DFT results

According to DFT (r2SCAN), trigonal Cu2GaAlO4 in P-3m1 has a me* in the ab plane of 0.70 m_0 and an effective mass of electrons along the crystallographic c axis of 0.45 m_0.
According to r2SCAN+rVV10, triclinic C14H14IN3 in P-1 has an effective mass mn* for electrons 18° away from [11−1] of 1.8 m_0, an electron effective mass me* (17° off the b-axis) of 3.7 m_0 and an effective mass mn* for electrons 22° away from [1−11] of 46 m_0.
At the r2SCAN+rVV10 level, monoclinic C14H12BrNO4 in C2 shows an effective mass mn* for electrons 3° away from [10−1] of 7.9 m_0, an effective mass mn* for electrons 10° away from [101] of 16 m_0 and a conduction-band effective mass along b of 23 m_0.
At the DFT (r2SCAN) level, tetragonal Zn4O3S in I-42m shows a me* in the ab plane of 0.20 m_0 and an effective mass of electrons along the crystallographic c axis of 0.18 m_0.
According to DFT (r2SCAN), monoclinic K3Pr2HoO6 in C2/m has an effective mass mn* for electrons 5° away from [101] of 0.68 m_0, a conduction-band effective mass along b of 0.73 m_0 and an effective mass mn* for electrons 8° away from [10−1] of 0.79 m_0.
At the r2SCAN+rVV10 level, trigonal WMoTe3Se in P3m1 shows a me* in the ab plane of 0.45 m_0.
At the DFT (r2SCAN) level, tetragonal InGeSbO6 in P4_2nm shows a me* in the ab plane of 0.25 m_0 and an effective mass of electrons along the crystallographic c axis of 0.21 m_0.
At the r2SCAN+U+rVV10 level, trigonal Mn2PdI6 in P-31m shows a me* in the ab plane of 2.3 m_0 and an effective mass of electrons along the crystallographic c axis of 11 m_0.
According to r2SCAN+U, huntite-type YCr3(BO3)4 has a me* in the ab plane of 3.9 m_0 and an effective mass of electrons along the crystallographic c axis of 5.2 m_0.
At the r2SCAN+rVV10 level, orthorhombic In5As3Se3 in Pmm2 shows an effective mass of electrons along the crystallographic a axis of 0.072 m_0, a conduction-band effective mass along b of 0.088 m_0 and an effective mass of electrons along the crystallographic c axis of 0.099 m_0.
According to r2SCAN+rVV10, Sr4AsPCl2 in P2/m has an electron effective mass me* at 5° from a of 0.45 m_0, a conduction-band effective mass at 5° from the normal to the (001) plane of 0.47 m_0 and a conduction-band effective mass along b of 0.48 m_0.
According to DFT (r2SCAN), Cs8Ta6O19 in I4/m has a me* in the ab plane of 0.81 m_0 and an effective mass of electrons along the crystallographic c axis of 0.74 m_0.
According to r2SCAN+U, trigonal Cu2FeScO4 in P-3m1 has a me* in the ab plane of 13 m_0.
At the r2SCAN+U level, cryolite-type Na3MnF6 shows a conduction-band effective mass along b of 7.3 m_0 and an effective mass of electrons along the crystallographic a axis of 23 m_0.
According to DFT (r2SCAN), monoclinic Ag2MgP2S6 in C2/c has a conduction-band effective mass along b of 0.24 m_0, an effective mass of electrons along the crystallographic a axis of 0.25 m_0 and an electron effective mass perpendicular to the ab plane of 11 m_0.
According to DFT (r2SCAN), Gd2Te4SO14 in P-1 has an effective mass mn* for electrons 2° away from [01−1] of 1.2 m_0, an effective mass mn* for electrons 14° away from [111] of 3.4 m_0 and an effective mass mn* for electrons 28° away from [1−1−1] of 9.0 m_0.
According to DFT (r2SCAN), monoclinic Ba2CaAmO6 in P2_1/c has an effective mass mn* for electrons 14° away from [10−1] of 17 m_0, a conduction-band effective mass along b of 20 m_0 and an effective mass mn* for electrons 21° away from [101] of 25 m_0.
According to r2SCAN+U, triclinic BaHoFe4O7 in P1 has an effective mass mn* for electrons 10° away from [111] of 4.9 m_0, an effective mass mn* for electrons 10° away from [01−1] of 8.3 m_0 and an effective mass mn* for electrons 8° away from [1−1−1] of 13 m_0.
At the r2SCAN+rVV10 level, monoclinic Rb2Ac2PaSe6 in C2/m shows a conduction-band effective mass along b of 2.8 m_0, an electron effective mass me* at 3° from a of 3.0 m_0 and a conduction-band effective mass at 3° from the normal to the (001) plane of 18 m_0.
According to r2SCAN+U, monoclinic AcCrSbO6 in Cc has an effective mass mn* for electrons 24° away from [101] of 5.7 m_0.
At the r2SCAN+U+rVV10 level, triclinic InSn2VCl8 in P-1 shows a conduction-band effective mass along b of 2.7 m_0 and a me* at 3° from c of 9.3 m_0.
At the r2SCAN+rVV10 level, tetragonal Cs2SnI5Cl in I4mm shows a me* in the ab plane of 0.25 m_0 and an effective mass of electrons along the crystallographic c axis of 0.29 m_0.
According to r2SCAN+U, monoclinic Na2V3F8 in C2/m has a conduction-band effective mass at 5° from the normal to the (001) plane of 0.59 m_0, a conduction-band effective mass along b of 0.60 m_0 and an electron effective mass me* at 5° from a of 0.61 m_0.
According to DFT (r2SCAN), triclinic BaGeB2Se6 in P1 has a conduction-band effective mass at 18° from the normal to the (001) plane of 1.0 m_0, an effective mass mn* for electrons 16° away from [11−1] of 2.0 m_0 and an effective mass mn* for electrons 12° away from [1−10] of 3.5 m_0.
According to r2SCAN+U+rVV10, monoclinic WF5 in C2/c has a me* along [101] of 1.9 m_0.
At the r2SCAN+U level, monoclinic NaSmCoWO6 in P2_1 shows a conduction-band effective mass along b of 3.9 m_0 and an electron effective mass me* at 13° from a of 13 m_0.
At the DFT (r2SCAN) level, trigonal AgBiZnF6 in P-31c shows a me* in the ab plane of 0.88 m_0 and an effective mass of electrons along the crystallographic c axis of 1.8 m_0.
According to DFT (r2SCAN), monoclinic YAgW2O8 in C2/m has a conduction-band effective mass 2° off the bc-plane normal of 1.6 m_0, a me* at 2° from c of 3.8 m_0 and a conduction-band effective mass along b of 4.3 m_0.
At the r2SCAN+rVV10 level, orthorhombic Rb2AgCuCl4 in Fddd shows an effective mass of electrons along the crystallographic a axis of 0.44 m_0, a conduction-band effective mass along b of 0.44 m_0 and an effective mass of electrons along the crystallographic c axis of 0.46 m_0.
At the r2SCAN+U level, NaCo2TeO6 in R3 shows a me* in the ab plane of 5.0 m_0 and an effective mass of electrons along the crystallographic c axis of 7.9 m_0.
According to DFT (r2SCAN), Sm(OH)2Cl in Pnma has a conduction-band effective mass along b of 0.96 m_0, an effective mass of electrons along the crystallographic a axis of 1.0 m_0 and an effective mass of electrons along the crystallographic c axis of 1.3 m_0.
According to DFT (r2SCAN), trigonal Tl3AgBe2F8 in P-3m1 has a me* in the ab plane of 0.62 m_0 and an effective mass of electrons along the crystallographic c axis of 0.64 m_0.